DFT results

Within r2SCAN+rVV10, AgKS3Zr (Cmcm, orthorhombic) is found to have a heat of formation of -1.35 eV per atom.
Within DFT (r2SCAN), gallium orthotantalate (Pnc2, orthorhombic) is found to have a heat of formation of -2.66 eV per atom.
Within r2SCAN+U, MgMn2O4 (I41/amd) is found to have a heat of formation of -2.33 eV per atom.
Rb2CdO2 (Pbcn) was studied in DFT (r2SCAN), where its heat of formation equals -1.25 eV per atom.
Within DFT (r2SCAN), Ir4Zn3Si (I4/mmm) is found to have a heat of formation of -0.40 eV per atom.
TiB (Cmcm) was studied in DFT (r2SCAN), where its heat of formation equals -0.89 eV per atom. Measurements on TiB (Pnma) find a formation enthalpy of -160.25 kJ/mol (298 K).
Within r2SCANh, orthorhombic zinc monoantimonide (Pbca, orthorhombic) is found to have a heat of formation of -0.10 eV per atom. In experiments on ZnSb (Pbca), the formation enthalpy is -3.6 kcal/mol (298 K).
Within DFT (r2SCAN), LiTa3O8 (P2) is found to have a heat of formation of -3.02 eV per atom.
Co3NiSi8 (Pm-3m, cubic) was studied in revTPSS, where its heat of formation equals -0.55 eV per atom.
Within r2SCAN+rVV10, Ba6BiPt3 (P21/m, monoclinic) is found to have a heat of formation of -0.82 eV per atom.
Within r2SCAN+U, CaNiGe2O6 (C2/c) is found to have a heat of formation of -2.16 eV per atom.
tetragonal SBT was studied in hybrid DFT (HSE06), where its heat of formation equals -2.39 eV per atom.
Within r2SCANh, Br4Na2Zn (Pnma, orthorhombic) is found to have a heat of formation of -1.53 eV per atom.
Se3Si4 (Pmmn, orthorhombic) was studied in DFT (r2SCAN), where its heat of formation equals -0.26 eV per atom.
Mg3ZnS4 (Pmn21) was studied in DFT (r2SCAN), where its heat of formation equals -1.48 eV per atom.
Within DFT (r2SCAN), Hf3N4Y (P63/mmc, hexagonal) is found to have a heat of formation of -1.91 eV per atom.
AsAuTe (C2/m, monoclinic) was studied in r2SCAN+rVV10, where its heat of formation equals 0.01 eV per atom.
Within r2SCAN+rVV10, Ag2SiTe4Zn (I-4, tetragonal) is found to have a heat of formation of -0.19 eV per atom.
AlCo6Ge (P4/mmm, tetragonal) was studied in DFT (r2SCAN), where its heat of formation equals -0.13 eV per atom.
Within r2SCAN+U, Lu16Cu15MoO48 (P-1) is found to have a heat of formation of -2.33 eV per atom.
Within DFT (r2SCAN), antiperovskite CSc3Sn is found to have a heat of formation of -0.90 eV per atom.
CoCuZr4 (I422, tetragonal) was studied in DFT (r2SCAN), where its heat of formation equals -0.12 eV per atom.
Nd2SSi (I41/amd, tetragonal) was studied in r2SCAN+rVV10, where its heat of formation equals -1.61 eV per atom.
AuBaGa (P213, cubic) was studied in DFT (r2SCAN), where its heat of formation equals -0.74 eV per atom.